A (010) slab of HfZrO₄ in Pc (5.0 Å film) was studied in DFT-LDA, where its computed band gap equals 3.33 eV. Within HSE06@PBE, a (100) slab of Ga₂AlP₃ in Imm2 (3.9 Å film) is found to have a computed band gap of 2.79 eV.